Computed values

We ran MACE-MPA-0 (machine-learned potential) on SrHfO3 (space group #63) and found that its average volume per atom is 13.9 Å^3/atom.